Computed values

Calculations on F6HgPdTl2 [Fm-3m, no. 225] with DFT-r2SCAN yield a net magnetic moment of 0.00 μB/atom.

Calculations on NNb3 [R-3c, no. 167] with DFT-r2SCAN yield a net magnetic moment of 0.00 μB/atom.